{"compound": "amorphous InGaZnO4 of low density (5.53 g/cm³)", "system": "O atom (bonded to 1 In, 1 Ga and 2 Zn; 3.98 Å from the defect) at interstitial H (charge +1; as a hydroxyl; nearest metals Zn at 2.3 Å, Ga at 2.4 Å, Zn at 2.8 Å, Zn at 2.9 Å and Zn at 3.1 Å)", "method": "DFT-r2SCAN", "remark": "not checked against measurements; a learned potential made the glass; without the cell's charged background, about 0.2 eV higher per unit of positive charge; with the core hole its sign may differ", "initial-state O 1s binding energy relative to the average for oxygen in the defect-free film [eV]": 0.61, "initial-state contribution to the O 1s binding energy shift, referenced to the same atom with no defect present [eV]": 0.04}